DFT results

1. EuCu (space group Pm-3m): DFT-PBE net magnetization 3.55 μ_B/atom
2. CrZr$_{3}$N$_{4}$ (space group R-3m), fixed CrNb$_{3}$N$_{4}$ cell: DFT-PBE (remark: doubtful) net magnetization 0.24 μ_B/atom
3. BaVF7 (space group P21/m): DFT (r2SCAN) net magnetization 0.00 μ_B/atom
4. CsK2CoF5 (space group P4/mbm): PBE+U net magnetization 0.33 μ_B/atom
5. LiMnAs (space group P4/nmm), uniaxial strain ∥ [110]: -1%: DFT-PBEsol net magnetization 0.51 μ_B/atom
6. ScBi4Mn3O12 (space group C2): PBE+U net magnetization 0.60 μ_B/atom
7. Li$_{5}$VO$_{4}$F (space group Cm): DFT (r2SCAN) net magnetization 0.00 μ_B/atom
8. CoFe (space group R-3m): WC net magnetization 0.00 μ_B/atom; vs experimental value: CoFe (ordered CsCl type, Pm-3m): saturation moment per atom 2.5 μB (298 K, atomically ordered, approximate value)
9. CrCuSeTe (space group P3m1), uniaxial strain ∥ [0001]: -0.8%: DFT (LDA) net magnetization 0.76 μ_B/atom
10. LuGdIn$_{2}$ (space group Fm-3m): DFT-PBE net magnetization 1.80 μ_B/atom
11. Rh$_{5}$Ni$_{3}$ (space group Cmm2): DFT-PBE net magnetization 0.25 μ_B/atom
12. rhombohedral Th$_{2}$Co$_{17}$, uniaxial strain ∥ [11-20]: -3%: DFT-PBEsol net magnetization 1.21 μ_B/atom; vs experimental value: unstrained Th2Co17 (Th2Zn17 type, R-3m): saturation moment per atom 1.27 μB (0 K)
13. AgNiSiO$_{4}$ (space group P2$_{1}$2$_{1}$2$_{1}$): DFT (r2SCAN) net magnetization 0.00 μ_B/atom
14. CaRu$_{2}$ZrO$_{6}$ (space group R32): DFT-PBE net magnetization 0.16 μ_B/atom
15. MnIrAl$_{2}$ (space group P4/mmm): DFT-PBE net magnetization 0.41 μ_B/atom
16. K$_{2}$NiO$_{2}$ (space group I4/mmm), (001) in-plane biaxial strain of -2.4%: DFT-PBEsol net magnetization 0.40 μ_B/atom